DFT results

DD-PBE0 on HSE06 geometries run on 4H-SiC, Be_Si–Be_Si, 4H, charge state -1, S = 1/2, hh configuration on the Si sublattice, approx. C1 symmetry finished: net spin on all the Be atoms = 0.06 electrons, net spin on all the C atoms = 0.89 electrons, net spin on all the Si atoms = 0.05 electrons
rev-vdW-DF2 run on step from cyclo[C(CH2)CHCHCHCH]* and O* (initial state) to cyclo[C(CH)CHCHCHCH]* and OH* (final state) on the Rh(100) facet (remark: not checked against measurements) finished: reaction energy (each species adsorbed separately) = 0.26 eV
HSE06 run on O vacancy with added N near the Al2O3/Al0.25Ga0.75N(0001) interface, 1.1 Å into amorphous Al2O3 from interface 2 (N face, (000-1), of Al0.25Ga0.75N) (remark: one site in one model) finished: net spin moment (charge state 0) = 1 μB, length of the N atom's shortest bond, to Al (charge state 0) = 1.854 Å, intrinsic atomic orbital (IAO) charge of the N atom (charge state 0) = -0.74 e, largest Hirshfeld spin of one atom, on N (charge state 0) = 0.73 μB
LAK on r²SCAN geometries run on a-GaZnO (Ga:Zn = 2:1), Ga atom (bonded to 4 O; 3.60 Å from the defect) at an O vacancy holding one H (charge +1; as H on metal; the missing O was bonded to 3 Ga; nearest metals Ga at 1.6 Å, Ga at 2.2 Å, Ga at 2.7 Å, Zn at 3.2 Å and Ga at 3.5 Å) (remark: such values missed their lab check; a learned potential made the glass) finished: quadrupole coupling C_Q of ⁷¹Ga = 17.0 MHz
rev-vdW-DF2 run on Cu(CH3C(CH2)CH3) adsorbed on Al/Cu-terminated η2-CuAl(001) (axes b < c < a) finished: shortest bond from adsorbate Cu to surface Al = 2.45 Å, shortest bond from adsorbate Cu to surface Cu = 2.48 Å, longest Cu-C bond length within the adsorbate = 2.16 Å, longest C-C bond length within the adsorbate = 1.51 Å
HSE06 ΔSCF on r²SCAN+rVV10 geometries run on pristine AlN (10-10) facet, N atom (bonded to 2 C and Hf, and to Al of the surface; one of 3 alike) of intact adsorbed Hf(NMe2)4, adsorbed at a surface density of 0.59 × 10¹⁴ per cm² (remark: not checked against measurements; partly dissociated, with a bond stretched by over 18%) finished: core-level N 1s binding-energy shift (relative to N bonded to 2 C and Hf in gaseous Hf(NMe2)4) = 0.59 eV
LC-ωPBE-D3(BJ)/SMD//B3LYP-D4 run on aqueous scission of the Si-Si bond in SiH2-Si by water, assisted by H3PO4, on the edge of a 10-atom silicon cage terminated with H, a cluster model of Si (100), 3 additional explicit water molecules, 1 M etchant, direct pathway without adduct formation (remark: this method missed its lab check) finished: Gibbs energy of the reactant complex relative to the separated reactants (25 °C) = 33.6 kJ/mol, Gibbs energy of the first transition state relative to the separated reactants (Si-O forms, Si-Si breaks and 2 H transfers, 25 °C) = 137.1 kJ/mol, Gibbs energy of the intermediate relative to the separated reactants (with the bond broken and a new group on the center, 25 °C) = 131.1 kJ/mol, Gibbs energy of the second transition state relative to the separated reactants (2 H transfers, 25 °C) = 139.9 kJ/mol, Gibbs energy of the product complex relative to the separated reactants (25 °C) = -6.8 kJ/mol
B3LYP-D4/C-PCM with 12 explicit outer waters run on [Rh(C2H8N2)(H2O)4]3+ (solvent: water), octahedral, singlet, ligand bound by 2 amine N; ligand, in any protonation state: ethylenediamine finished: mean bond length from Rh to the ligand's amine N = 2.038 Å, mean bond length from Rh to water = 2.080 Å, number of hydrogen bonds donated to the outer waters = 8, number of hydrogen bonds accepted from the outer waters = 2
HISS run on N on O's site near the interface of amorphous Al2O3 on amorphous In3GaZn2O8, 2.4 Å into the amorphous In3GaZn2O8 from interface 1 (remark: one site in one model; a metastable level in HSE06; the glass itself may hold the carrier; includes a wider rearrangement of the stack; its depth differs with its charge; the same calculation in HSE06 missed its lab check) finished: transition level above valence band of amorphous In3GaZn2O8 (+5/+4) = 2.47 eV
r2SCAN run on anatase TiO2 (I41/amd), F on O's site next to N on O's site, charge 0, Cs symmetry, atom: the defect's F, with 3 Ti, 1 O and 1 N as neighbours finished: single-atom (Einstein) wavenumber (stiffest axis, with all other atoms held) = 470 cm-1, single-atom (Einstein) wavenumber (middle axis, with all other atoms held) = 269 cm-1, single-atom (Einstein) wavenumber (softest axis, with all other atoms held) = 195 cm-1
r²SCAN+rVV10 run on bilayer of BiTeBr (Te-Bi-Br from the bottom) in AbC CaB stacking, atomic planes listed from the bottom, A/B/C for anions and a/b/c for cations (remark: not checked against measurements) finished: energy relative to AbC AbC stacking = 84.67 meV per unit cell, interlayer spacing between the facing atomic planes = 3.946 Å, electrostatic potential step (vacuum above minus below) = -1569.9 mV
r²SCAN on HSE06 geometries run on zinc-blende BN, V_N–C_N, charge -1, spin 1/2, about Cs symmetry, nucleus: C with 4 B at 1.56 to 1.59 Å, part of the defect, 3.86 Å from the atom with the most spin finished: net spin on the atom (in its Voronoi cell) = -0.002 electrons
LAK on r²SCAN geometries run on a-InZnO (In:Zn = 1:2), O atom (bonded to 2 In and 1 Zn; 3.15 Å from the defect) at an O vacancy holding one H (charge +1; as H on metal; the missing O was bonded to 4 Zn; nearest metals Zn at 1.9 Å, Zn at 1.9 Å, Zn at 2.4 Å, Zn at 3.1 Å and Zn at 3.2 Å) (remark: such values missed their lab check; a learned potential made the glass) finished: quadrupole coupling C_Q of ¹⁷O = 3.86 MHz
r2SCAN run on niobium nitride NbN (P-6m2, no. 187), point defect Be_N, chemical-potential range limited by precipitation of the pure elements or by vacancies forming spontaneously, without other compounds as competing phases (remark: not checked against measurements) finished: solution energy (Nb-rich, Be from bulk Be) = 3.56 eV, solution energy (N-rich, Be from bulk Be) = 6.22 eV
r2SCAN run on an extra Mo atom in amorphous GeSe, mean over cells' lowest sites (remark: not checked against measurements; a learned potential made the glass; charge or spin leaves the guest in some cells; inside a band) finished: transition level above valence band (+5/+4) = -0.23 eV, transition level above valence band (+4/+3) = -0.16 eV
PBEsol on r²SCAN geometries run on nickel silicide Ni2Si (Pnma, no. 62), point defect Re_Si (remark: not checked against measurements) finished: solution energy (against bulk Re and bulk Si) = 3.49 eV